DFT results

Task: estimate the r2SCAN+U+rVV10 result for Cs3CoCl5 [#140].
Answer: hole effective mass m_h* in the (001) plane 3.4 m₀ and hole effective mass along the c axis 13 m₀

Task: estimate the r2SCAN+U+rVV10 result for KMgCoCl5 [#15].
Answer: mean Bader basin volume V_Bader of K 21.1 Å^3, mean Bader basin volume V_Bader of Mg 5.6 Å^3, mean Bader basin volume V_Bader of Co 12.9 Å^3 and mean Bader basin volume V_Bader of Cl 32.0 Å^3

Q: What does r²SCAN give for Sc5Ge3C [P63/mcm]?
A: The electric field gradient V_zz at Ge is 10.8 ×10²¹ V/m², the germanium electric field gradient (EFG) asymmetry parameter is 0.50, the Ge quadrupolar coupling constant C_Q (absolute value) is 51.1 MHz, the Ge NQR frequency ν_NQR (highest line) is 8.35 MHz, the electric field gradient V_zz at C is -0.75 ×10²¹ V/m² and the carbon electric field gradient (EFG) asymmetry parameter is 0.00.

Q: What does r2SCAN+rVV10 give for Sr6Te3Se2S [C2/m]?
A: The C46 is -5.6 GPa.

Q: What does r2SCAN+rVV10 shifted to the HSE06 gap give for YAlSe3 [#8]?
A: The refractive index n (λ → ∞) is 2.40, the high-frequency relative permittivity is 5.77, the refractive index at 589 nm is 2.58, the static electronic birefringence is 0.093, the birefringence at a wavelength of 589 nm is 0.143 and the optical absorption edge at 1 μm⁻¹ (direct transitions only) is 2.52 eV.

Q: What does r2SCAN+U give for CsFeP2O7 [#14]?
A: The first-neighbor distance r(P–O) is 1.50 Å, the first-neighbor distance r(Fe–O) is 1.99 Å and the first-neighbor distance r(Cs–O) is 2.98 Å.

Q: What does r²SCAN give for HfAgAu2 [#59]?
A: The bulk modulus B is 155 GPa.

Task: estimate the r2SCAN+rVV10 result for UTe2Br6 [#2].
Answer: bromine 4p occupation number per atom 5.2 and VBM-referenced center of mass of the occupied Br 4p partial DOS -1.74 eV